Simulation summary

DFT-PBE predicts that CuPt-ordered GaAs₀.₅Sb₀.₅ (R3m, rhombohedral) has a formation energy of -0.23 eV/atom.

DFT (LDA) predicts that NiCo₂AgAl₂ (P-4m2, tetragonal) has a net magnetic moment of 0.46 μB/atom.

GLLB-SC predicts that CdGe2I6 (P-3m1) (+3% biaxial strain in the (0001) plane, other dimensions held) has a calculated smallest direct gap of 3.264 eV.

DFT-PBEsol gives FeB-type TiSi (Pnma, orthorhombic) a volume of 14.5 Å³/atom.